Calculated properties

Compound	Symmetry	Theory	E_f [eV per atom]
Bi1 Ge2 Sb1 Se4 Te1	Cm, #8	MACE-MPA-0 (machine-learned potential)	-0.22
In5P3As2	Cm	PET-OMat-S (machine-learned potential)	-0.23